First-principles data

VC (Fm-3m, #225), F trapped at a vacancy of V / RPBE on rescaled r2SCAN geometries (remark: not checked against measurements; run without spin, though r2SCAN would give the crystal moments; the lone vacancy reconstructs, with host C displaced off the lattice sites) / log10 of the vacancy-to-host-atom ratio at which half of the fluorine is trapped at 100 °C -39.5 / log10 of the vacancy-to-host-atom ratio at which half of the fluorine is trapped at 400 °C -21.6 / log10 of the vacancy-to-host-atom ratio at which half of the fluorine is trapped at 800 °C -13.3